Calculated properties

cyclic C(CHC)CH(O)CHCCCH adsorbed on the Ru(10-11) surface by optB88-vdW//rev-vdW-DF2 (remark: the same calculation in rev-vdW-DF2 missed its lab check) -> formation energy referenced to gas-phase CH4, H2O and H2 7.71 eV